RbCaF3 [P4/mbm] was studied in DFT (r2SCAN) (remark: doubtful), where its hole mass (harmonic mean over directions) equals 4.163 m_e.
CdGeO3 [R-3c] was studied in SCAN, where its hole mass (harmonic mean over directions) equals 1.928 m_e.
Within SG4, Sr5N2S2 [C2/m] is found to have a hole mass (harmonic mean over directions) of 2.063 m_e.
O8SnZr3 [Immm] was studied in hybrid DFT (HSE06), where its hole mass (harmonic mean over directions) equals 1.790 m_e and its energy of mixing from SnO2 and ZrO2 in the P42/mnm structure equals 18.63 meV/atom.
Within DFT (r2SCAN), CaO9Sn4 [C2] is found to have a hole mass (harmonic mean over directions) of 4.108 m_e.
A sheet of Ge2O3 [R-3] (1 layer) was studied in DFT (LDA), where its hole mass (harmonic mean over directions) equals 1.237 m_e.
Within vdW-DF2, CdTe3Zn2 [Imm2] is found to have a hole mass (harmonic mean over directions) of 0.144 m_e.
Within DFT (LDA), Mg5SSe5Sr [Cm] is found to have a hole mass (harmonic mean over directions) of 0.397 m_e.
Within r²SCAN+rVV10, Hg2S4SnZn [P-42m] (remark: doubtful: the gap is so narrow that the bands may be inverted) is found to have a hole mass (harmonic mean over directions) of 0.646 m_e.
Within DFT (r2SCAN), K2Rh2Se3S [Cm] (remark: doubtful) is found to have a hole mass (harmonic mean over directions) of 1.503 m_e.
KNaSrCaBr6 [R3] was studied in PBEsol+D3, where its hole mass (harmonic mean over directions) equals 0.922 m_e and its energy of mixing from KNaSr2Br6 and KNaCa2Br6 in the R3 structure equals 4.329 meV/atom.
Be2CdSe3 [Fdd2] was studied in GLLB-SC, where its hole mass (harmonic mean over directions) equals 0.440 m_e.
Within DFT (r2SCAN), AsAuCs5P [R3m] is found to have a hole mass (harmonic mean over directions) of 0.767 m_e, a shear modulus (Hill average) of 6.29 GPa, a Young's modulus (Hill average) of 16.89 GPa, an energy of mixing from Cs5AuAs2 and Cs5AuP2 in the R-3m structure of -0.599 meV/atom, a Poisson's ratio (Hill average) of 0.343 and a longitudinal speed of sound in a polycrystal of 2.270 km/s.
Within TASK, HfS6SnTi [Cm] is found to have a hole mass (harmonic mean over directions) of 0.983 m_e.
Within DFT (r2SCAN), As5Ga6Sb [Cm] is found to have a hole mass (harmonic mean over directions) of 0.114 m_e.
Within DFT-PBEsol, CdTiTeO6 [P312] (remark: doubtful) is found to have a hole mass (harmonic mean over directions) of 1.946 m_e.
Within rSCAN, Al2BP2As [I-4m2] is found to have a hole mass (harmonic mean over directions) of 0.300 m_e.
Within r²SCAN+D3(BJ), Bi2SSeI2 [Pm] is found to have a hole mass (harmonic mean over directions) of 1.730 m_e.
BaCaTe2 [R-3m] was studied in DFT-PBEsol, where its hole mass (harmonic mean over directions) equals 0.322 m_e.
Ag4Cd2SSeSi2Te6 [P1] was studied in DFT-PBEsol (remark: doubtful: the gap is so narrow that the bands may be inverted), where its hole mass (harmonic mean over directions) equals 0.269 m_e.
CdNa2O4Ti [I-4] was studied in MS-PBEl, where its hole mass (harmonic mean over directions) equals 3.053 m_e.
LaHS2 [P21/m] was studied in hybrid DFT (HSE06) (remark: doubtful), where its hole mass (harmonic mean over directions) equals 0.660 m_e.
AlGaMgTe4 [C2] was studied in DFT (r2SCAN), where its hole mass (harmonic mean over directions) equals 0.552 m_e and its energy of mixing from MgGa2Te4 and MgAl2Te4 in the I-4 structure equals 1.541 meV/atom.
CaPb4S5 [Immm] was studied in WC, where its hole mass (harmonic mean over directions) equals 0.219 m_e.